First-principles data

1. a-SiO2 with a surface OH coverage of 4.1 per nm², reaction O-[C3H9Si]* + Hf(NEtMe)4 → O-Hf(NEtMe)3* + [C3H9Si]NEtMe (Hf(NEtMe)4 = tetrakis(ethylmethylamido)hafnium) at a full inhibitor layer of (dimethylamino)trimethylsilane (bound by SiMe3(NMe2) + H* → SiC3H9* + C2H7N; 2.8 per nm²), 1.45 nm² cell, gas at 10 Pa: transition-state theory on HSE06-D3(BJ)//r2SCAN+rVV10 (remark: not checked against measurements; a higher saddle may lie on the way; from a constrained structure, not a true saddle; one patch of a glass that a learned potential made; the slab has a lower form; with estimated vibrations) log10 of the surface reaction rate constant relative to the adsorbed state, k in s⁻¹, T = 250 °C -18.7